## Mg6SrP2 in P4/mmm, No. 123
r²SCAN results
formation energy: -0.43 eV/atom

## BeNF7 in Cmc21, No. 36
r2SCAN+rVV10 results
formation energy: -1.45 eV/atom

## hafnium monohydride in R-3m, No. 166
r²SCAN results
formation energy: -0.40 eV/atom

## IrLi2H in Immm, No. 71
r²SCAN results
formation energy: -0.21 eV/atom

## KYI3 in P63/m
r2SCAN+rVV10 results
formation energy: -1.50 eV/atom

## NbLi3O3 in P-6m2, No. 187
r²SCAN results
formation energy: -2.15 eV/atom

## NiCa2H6 in I4/mmm, No. 139
r²SCAN results
formation energy: -0.55 eV/atom

## Sn5Hg6Cs5F29 in P2/m, No. 10
r²SCAN results
formation energy: -2.50 eV/atom